At the r2SCAN level, CdSn5Te5S (Cm) (remark: doubtful: the gap is so narrow that the bands may be inverted) shows an electron band mass of 0.24 m0.
At the LDA level, monoclinic ordered Li3Ba2Ta0.5Nb0.5N4 (C2, #5) (remark: doubtful) shows an electron band mass of 0.91 m0.